With PBEsol on HSE06 geometries, we obtain for the complex formed by a substitutional C impurity at the O site and a substitutional C impurity at the O site in baddeleyite-type HfO2 (charge -1, spin 1/2, on the O site with 4 Hf at a mean 2.20 Å and the O site with 3 Hf at a mean 2.08 Å, about C1 symmetry, nucleus: Hf with 6 O at 2.10 to 2.20 Å and 1 C at 2.35 Å, 2.93 Å from the atom with the most spin) (remark: hardly checked against measurements for such a metal; the orbital term is left out, and may be large; the isotropic part lacks core polarization) a ¹⁷⁷Hf isotropic hyperfine parameter a_iso of 72.9 MHz and a ¹⁷⁷Hf anisotropic hyperfine parameter b (A∥ = a + 2b) of 5.83 MHz.
With DD-PBE0 on HSE06 geometries, we obtain for a substitutional Cu impurity at the Hf site in ordered Hf0.5Zr0.5O2 (Pc) (polar orthorhombic phase, Hf and Zr in alternate (001) planes, charge -2, spin 1/2, about C1 symmetry, nucleus: Hf with 7 O at 2.04 to 2.30 Å, 3.65 Å from the atom with the most spin) (remark: hardly checked against measurements for such a metal; the isotropic part lacks core polarization) a ¹⁷⁷Hf isotropic hyperfine parameter a_iso of 2.67 MHz and a ¹⁷⁷Hf anisotropic hyperfine parameter b (A∥ = a + 2b) of 0.50 MHz.